Computed values

r2SCAN meta-GGA run on Li3AcAs2 in P-3m1 finished: crystal density = 5.36 g/cm3, energy above the convex hull of competing phases = -12 meV/atom, crystal binding energy relative to isolated atoms = 3.49 eV per atom
r2SCAN meta-GGA run on BeNiFeSi in F-43m finished: crystal density = 6.47 g/cm3, energy above the convex hull of competing phases = 11 meV/atom, crystal binding energy relative to isolated atoms = 4.83 eV per atom, N(EF) = 0.32 per eV per atom
r2SCAN meta-GGA run on In4Y2O9 in P-3c1 finished: crystal density = 6.48 g/cm3, energy above the convex hull of competing phases = 44 meV/atom, crystal binding energy relative to isolated atoms = 5.36 eV per atom
r2SCAN meta-GGA run on Ca2Ge3O8 in C2/m finished: crystal density = 4.68 g/cm3, energy above the convex hull of competing phases = 18 meV/atom, crystal binding energy relative to isolated atoms = 5.33 eV per atom